[CAM-B3LYP] Lu2S2Te [P-3m1]: calculated lowest direct band-gap energy E_dir = 5.821 eV
[HSE06 hybrid DFT] CdNi5P [No. 123]: V/N = 12.1 Å^3/atom
[r2SCAN meta-GGA] sodium thiochromite (NaCrS2) [No. 164], at the lattice parameters of NaRhS2: net magnetization = 0.75 Bohr magnetons per atom
[MVS] Rb2Cd2AsBi [No. 99]: effective mass of electrons = 0.22 m₀
[vdW-DF-cx] Mn2Co3NiAu2N [Fmm2], -2.25% biaxial strain in the (001) plane: calculated bandgap = 0.00 eV
[r2SCAN meta-GGA] C11b Cr2Al [I4/mmm]: V/N = 12.4 Å^3/atom
[DFT (PBEsol)] NbZrN [No. 129]: frequency of the lowest Γ-point optical mode (negative values denote imaginary frequencies) = 133.5 cm⁻¹
[r2SCAN meta-GGA] BaO4 [No. 15]: a-axis length = 4.936 Å, cell parameter along the b axis = 8.423 Å, unit-cell edge length c = 6.744 Å, crystal density = 4.774 g/cc, avg. NN distance rNN = 1.615 Å, cell angle beta (conventional cell) = 92.57 deg
[TM] ordered Hf0.75Ti0.25P [No. 187], P-6m2 atomic arrangement with 50% mixed pairs (remark: doubtful: it includes the strain energy of another functional's geometry): relative energy E_rel (reference: P3m1 ordering) = -0.192 meV per atom
[DFT-LDA] VSrAsO6 [No. 149] (remark: doubtful): harmonic average of the effective mass of holes over crystal directions = 5.184 m₀
[r2SCAN meta-GGA] Ag3PS4 [Pmn21], -3.6% uniaxial strain along [010], other dimensions held: avg. NN distance rNN = 2.210 Å, shortest S nearest-neighbour distance = 2.033 Å, maximum first-shell bond length around sulfur = 2.054 Å
[r2SCAN meta-GGA] VNbN2 [No. 44]: density of states within about 0.4 eV of the Fermi energy = 0.177 states/eV per atom